First-principles data

## bare a-HfO₂ surface, surface Hf atom (bonded to 5 O, and to F of the adsorbate; 1.7 Å below the adsorbate-free surface's top heavy atom) beside reacted HF (split into F (on Hf) and H (on O)), at a coverage of 0.84/nm²
HSE06 ΔSCF on r²SCAN+rVV10 geometries results
remark: its lab check passed, but had no case like this; one small patch, and a learned potential made the glass; its calibration, in a metal, may not carry over; other products may be lower; less sure for a transition metal in a compound
Hf 4f7/2 binding energy (referenced to the vacuum level of the adsorbate-free surface, calibrated to one measured line): 22.11 eV